(0001) surface of α-quartz (SiO2) with 9.7 geminal silanol groups per nm², In atom (bonded to 3 C, and to O of the surface) of intact adsorbed InMe3, coverage 0.70 per nm² by PBEsol ΔSCF on r²SCAN+rVV10 geometries (remark: its lab check passed, but had no case like this; its calibration, in a metal, may not carry over) => BE(In 3d5/2) relative to E_vac of the surface prior to adsorption (single-line experimental calibration) 449.44 eV
β-ZrF4 (-111) surface, reaction Zr* + 4 F* + Al(CH3)3(g) → Zr vacancy + ZrF3(CH3)(g) + AlF(CH3)2(g) at a top Zr atom (originally bonded to 6 F), 1.80 nm² cell by RPBE//r²SCAN+rVV10 (remark: r2SCAN+rVV10 missed its lab check on which materials etch) => overall reaction energy, normalized per atom removed 0.78 eV
gas-phase reaction ZrCl3(NMe2) → ZrHCl3 + MeN=CH2 by PBE0-D3(BJ) (remark: not checked against measurements; the saddle lies below the separated products) => ΔH‡_298K for a single step 191.6 kJ mol⁻¹, ΔS‡ (298 K, 1 bar), one step -6 J/(mol K)
cubic Al (aluminum) (space group Fm-3m, cubic) by r²SCAN (remark: not checked against measurements) => EFP(Al) for a non-interacting vacancy and interstitial 4.13 eV
CH3NH2 on Ru(10-15) by RPBE//rev-vdW-DF2 (remark: the same calculation in rev-vdW-DF2 missed its lab check) => adsorption energy E_ads (negative = bound) -0.87 eV, formation energy taking CH4(g), NH3(g) and H2(g) as reference states 0.29 eV
ZrO2 glass, reaction Zr-O + H2O → Zr-OH + H-O of one molecule with one Zr-O bond, at one 2.05 Å bond picked as typical, with the attacked Zr bonded to 7 O, and the leaving O to 3 Zr at angles of 98° and 140° to the bond by rev-vdW-DF2 on r²SCAN+rVV10 geometries (remark: not checked against measurements; a learned potential made the glass; other bonds change too; the search is unsure in glasses with a metal) => insertion energy of the intact molecule from the gas phase to a site beside the bond in the empty glass 1.55 eV
InGaZnO4 in the amorphous phase, Zn atom (bonded to 4 O; 3.39 Å from the defect) at interstitial H (charge -1; as a hydroxyl; nearest metals Ga at 2.7 Å, In at 2.8 Å, In at 2.8 Å, Zn at 2.9 Å and In at 2.9 Å) by r²SCAN (remark: such values missed their lab check; a learned potential made the glass; it may ionize in a larger cell; metals trap two of the electrons, and in HSE06 such forms are almost never as stable as charge +1) => zinc-67 quadrupolar coupling C_Q 16.9 MHz, EFG asymmetry parameter η 0.42
surface decomposition of CH3* to CH2* + H* on the Si termination of CoSi2(111) by harmonic transition-state theory on rev-vdW-DF2 (remark: this method missed its lab check on barriers) => log10(kf/s⁻¹) at 200 °C 6.0, log10(kf/s⁻¹) at 300 °C 7.1, log10(kf/s⁻¹) at 400 °C 7.9, common logarithm of the rate constant of the back reaction in s⁻¹ per site, at 300 °C and unit coverages 9.5
NO on the Mo/Si-terminated (110) surface of tetragonal MoSi2 by detailed balance with unit sticking on rev-vdW-DF2 (remark: this method missed its lab check on binding energies; some starts fell apart, so it may be short-lived) => log10 k_des(200 °C) in s⁻¹ -16.1, log10 k_des(300 °C) in s⁻¹ -10.3, log10 k_des(400 °C) in s⁻¹ -6.2
amorphous In-Ga-O with In:Ga = 1:5, O atom (bonded to 3 Ga at 1.83 to 1.97 Å), defect-free, quenched sample 1 by LAK on r²SCAN geometries (remark: such values missed their lab check; a learned potential made the glass) => NQCC C_Q for ¹⁷O 5.22 MHz
amorphous In2O3, O atom (neighbours In at 2.15 Å (which has 5 O), In at 2.15 Å (5 O), In at 2.18 Å (5 O), In at 2.41 Å (5 O)), defect-free, quenched sample 2, 1 eV broadening, energy scale calibrated to ZnO's measured peak by LAK with a full core hole on r²SCAN geometries (remark: not checked against measurements; a learned potential made the glass) => O K-edge absorption cross section at the 1st of 3 peaks 1.21 Mb, cross section at the 2nd of 3 maxima in the O K-edge NEXAFS 0.63 Mb, maximum cross-section of the 3rd of 3 peaks in the O K-edge absorption spectrum 0.50 Mb
isolated neutral Ge–Hf diatomic system, lowest electronic state found, spin-unrestricted by scalar-relativistic r²SCAN => ⟨S^2⟩ at 0.35 Å separation 2.01, ⟨S^2⟩ at 0.4 Å separation 0.00, ⟨S^2⟩ at 0.45 Å separation 0.00, ⟨S^2⟩ at 0.5 Å separation 0.00, ⟨S^2⟩ at 0.6 Å separation 2.01, ⟨S^2⟩ at 0.7 Å separation 2.01
the gas-phase silylation RhCl(PF3)2 + Si2H6 → Rh(SiH3)(PF3)2 + SiH3Cl by PW6B95-D3(BJ)//ωB97X-D3(BJ) (remark: not checked against measurements) => enthalpy of reaction at 298 K -50.7 kJ mol⁻¹
solid Hf(BH4)4, molecular crystal, space group P-43m, 1 formula unit per primitive cell, hypothetical packing copied from the Zr analogue by rev-vdW-DF2 (remark: this method missed its lab check on differences between like compounds; probably too high, as the crystal has no thermal expansion or disorder; the crystal has an imaginary mode) => entropy change on sublimation at 298 K and 1 bar 155 J/(mol K)
oxygen interstitial at the asymmetric Σ33 grain boundary (-2 -13 5)/(-3 -3 2) in body-centered cubic molybdenum, 33.6° misorientation, site ranked 47 of 90 from the most stable by a learned potential, 0.72 solute atoms per nm² by r²SCAN (remark: not checked against measurements) => segregation energy relative to the most stable bulk Mo site (negative = bound) -1.07 eV
an adlayer of AlF on Rh(111), 1.01 nm² cell by rev-vdW-DF2 (remark: not checked against measurements) => average E_ads at 1.0 adsorbates/nm², negative for exothermic adsorption -3.17 eV, average E_ads at 7.9 adsorbates/nm², negative for exothermic adsorption -3.57 eV, average E_ads at 8.9 adsorbates/nm², negative for exothermic adsorption -3.50 eV, average E_ads at 11.9 adsorbates/nm², negative for exothermic adsorption -3.41 eV, average E_ads at 13.9 adsorbates/nm², negative for exothermic adsorption -3.16 eV, average E_ads at 14.9 adsorbates/nm², negative for exothermic adsorption -2.99 eV